First-principles data

| formula | symmetry | case | method | remark | result |
|---|---|---|---|---|---|
| LiZn4N3 | Imm2 | - | DFT-r2SCAN | - | ΔHf -0.1 eV/atom |
| Cs₃Na(CN)₂ | P3̄m1, trigonal | - | DFT-r2SCAN | - | volume per atom 41 Å^3/atom |
| CeCrFeB₆ | Imm2, orthorhombic | - | DFT-r2SCAN | - | magnetic moment per atom 0.0 μ_B/atom |
| Mg₆CoO₈ | Fm3̄m, cubic | - | DFT-r2SCAN | - | ΔHf -2.6 eV/atom |
| double perovskite Sr₂TmNbO₆ | - | - | DFT-PBE | 4f moments left out | magnetic moment per atom 0.0 μ_B/atom |
| Li₂BeF₄ (lithium tetrafluoroberyllate) | I4̄2m, tetragonal | - | r²SCANh | - | magnetic moment per atom 0.0 μ_B/atom |
| CuCrO4 | Cmcm | - | DFT-r2SCAN | - | modulus of rigidity 41 GPa; Young's modulus E 106 GPa |
| ScNiSi | P6̄2m, hexagonal | - | DFT-r2SCAN | - | ΔHf -0.8 eV/atom |
| CaZn2P2 | P-3m1 | - | DFT-r2SCAN | - | r2SCAN electronic dielectric constant 9.66 |
| Ru2P2O7 | P-31m | - | DFT-r2SCAN | - | volume per atom 12 Å^3/atom |
| Be₃P₂ (beryllium phosphide) | I4₁/acd, tetragonal | - | DFT-r2SCAN | - | ΔHf -0.3 eV/atom |
| Na₄SnO₃ | Cc, monoclinic | - | DFT-PBE | - | volume per atom 18 Å^3/atom |
| K₂Mn(SO₄)₂·2H₂O | P1̄, triclinic | - | r²SCAN+U | - | magnetic moment per atom 0.0 μ_B/atom |
| BiTh₂O₅I | P4/nmm, tetragonal | - | r²SCAN+rVV10 | - | volume per atom 18 Å^3/atom |
| BP3N6 | P21 | - | DFT-r2SCAN | - | ΔHf -0.4 eV/atom |
| TiNbSe₄ | P2/m, monoclinic | - | r²SCAN+rVV10 | - | magnetic moment per atom 0.0 μ_B/atom |
| Ba(BF₄)₂ (barium tetrafluoroborate) | C2/m, monoclinic | - | DFT-r2SCAN | - | mass density 3.72 g cm⁻³; decomposition energy (negative if stable) -94 meV per atom |
| TiCrAs | Pnma, orthorhombic | double counting: fixed, kelvin: 600 | PBEsol+DMFT at 600 K with a fixed double counting, paramagnetic | - | energy gap from paramagnetic DMFT 0.0 eV; DMFT mass enhancement 2.6; γ per formula unit (DMFT) 23.3 mJ/(mol K²); largest long-lived local moment along one axis in paramagnetic DMFT 1.5 Bohr magnetons; largest unscreened (instantaneous) local moment along one axis within DMFT 2.49 Bohr magnetons |
| TlAsTe₂ | I4₁md, tetragonal | - | r²SCAN+rVV10 | - | ΔHf -0.1 eV/atom |
| CsMn₂AsTe | I4mm, tetragonal | - | r²SCAN+rVV10 | - | maximum local magnetic moment 4.06 Bohr magnetons; saturation magnetization 0.00 T; E(lowest non-FM order) − E(FM) -364 meV per magnetic atom |
| LiSc2Ir | Fm-3m | - | DFT-PBE | - | volume per atom 17 Å^3/atom |
| AgRuF7 | P21/m | - | r²SCAN+rVV10 | - | magnetic moment per atom 0.0 μ_B/atom |
| RbPaS₃ | Pnma, orthorhombic | - | DFT-HSE06 | - | theoretical smallest direct gap 2.75 eV |
| SrIr₃Cu₂ | P6/mmm, hexagonal | - | DFT-r2SCAN | - | maximum local magnetic moment 0.42 Bohr magnetons; saturation magnetization 0.00 T; Fermi-level spin polarization magnitude 0.0 %; E(lowest non-FM order) − E(FM) -9 meV per magnetic atom |